Simulation summary

Calculations on the (11-20) surface plane of La2ZnVO6 (No. 148) (5.6 Å film) with PBEsol yield a total magnetic moment per atom of 0.10 μB per atom. Calculations on the (100) surface plane of SrCd2Ge2 (No. 139) (4.5 Å film) with HISS yield a work function of 3.26 eV. With HSE06, we obtain for the (010) surface plane of Tl2Cu2ZrS4 (No. 12) (7.4 Å film) a calculated electronic band gap of 2.27 eV. Calculations on Ba2Ag4Sn3Ge (No. 38) with r²SCAN yield a K0 of 57 GPa. With HSE06, we obtain for M'-type GdTaO4 (remark: doubtful: the k-points may have missed a band edge, or a crossing of bands) a calculated electronic band gap of 5.68 eV. Calculations on the (100) surface of Ti2CuH2 (I4/mmm) (9.3 Å film) with optB88-vdW yield a work function of 4.06 eV. Calculations on a Bi dopant on a Mg site (BiMg) in Mg2Cd3Se2Te3 (No. 119) (1 in 6) with PBEsol+D3(BJ) (remark: doubtful: the moment doesn't fit the electron count, so bands are partly filled on this k-mesh) yield a total magnetization of the cell of 0.872 μ_B and a largest atomic spin magnetic moment of 0.188 μ_B. With sX-LDA, we obtain for a C dopant on a N site (CN) (site 2 of 8) in Ga3AlB4N8 (No. 6) (6.25% C) (remark: doubtful) a total magnetization of the cell of 0.333 μ_B and a largest atomic spin magnetic moment of 0.197 μ_B.